{"compound": "half-Heusler HfIrBi", "space_group": "F-43m", "method": "r2SCAN+rVV10", "V/N [A^3/atom]": 21.8}
{"compound": "TiGeSb", "space_group": "No. 129", "method": "the RPA on the bulk modulus (on r2SCAN's orbitals)", "RPA bulk modulus [GPa]": 109}
{"compound": "Y5ScN6", "space_group": "No. 12", "method": "HSE06", "calculated VBM–CBM gap [eV]": 1.07}
{"compound": "Sr2Te3", "space_group": "No. 2", "method": "r2SCAN+rVV10", "heat of formation [eV atom⁻¹]": -1.51}
{"compound": "MgTaOs2", "space_group": "No. 225", "system": "(110) facet", "method": "r²SCAN", "E_vac − EF [eV]": 4.67}
{"compound": "MgMnAl", "space_group": "No. 74", "method": "r²SCAN", "modulus of elasticity in shear [GPa]": 52, "Young modulus [GPa]": 125}
{"compound": "gamma-TiAl", "space_group": "P4/mmm", "system": "(110) surface", "method": "r²SCAN", "E_surf [J m⁻²]": 1.69}
{"compound": "Sr3Ga3N5", "space_group": "No. 2", "method": "HSE06", "calculated VBM–CBM gap [eV]": 2.55}
{"compound": "Gd2TiO5", "space_group": "No. 62", "method": "r2SCAN+U", "modulus of elasticity in shear [GPa]": 66.8, "Young modulus [GPa]": 173}
{"compound": "Co4Ga3Ge", "space_group": "No. 229", "system": "(211) facet", "method": "r²SCAN", "E_surf [J m⁻²]": 1.59}
{"compound": "NaScS2", "space_group": "No. 166", "system": "(10-14) facet", "method": "r²SCAN", "ionisation energy [eV]": 5.47}
{"compound": "NaFeAlH6", "space_group": "No. 149", "method": "r²SCAN", "modulus of elasticity in shear [GPa]": 28, "Young modulus [GPa]": 72}
{"compound": "HoTi2Ga4", "space_group": "No. 139", "system": "spin polarisation off", "method": "r²SCAN", "remark": "4f levels left out", "calculated VBM–CBM gap [eV]": 0.00}
{"compound": "RhPS", "space_group": "No. 198", "method": "the study of doping limits (r2SCAN+rVV10, against HSE06's band edges)", "p-type Fermi-level pinning energy above the valence-band maximum [eV]": 0.11, "n-type doping limit below the CBM [eV]": -0.24}
{"compound": "Ba2ScOsO6", "space_group": "No. 225", "method": "r²SCAN", "heat of formation [eV atom⁻¹]": -2.80}
{"compound": "alacranite (As8S9)", "system": "(10-2) facet", "method": "r2SCAN+rVV10", "E_surf [J m⁻²]": 0.20}